- Hf3GaC2 (P63/mmc): r2SCAN meta-GGA E_f -0.95 eV/atom
- NaO₂₁SV₅Zn₅ (P1): r²SCANh E_f -2.15 eV/atom
- La₅Mo₂O₁₂ (C2): r²SCAN+U E_f -3.28 eV/atom
- LiTa2S4 (P-3m1), no spin: r²SCAN+rVV10 E_f -1.37 eV/atom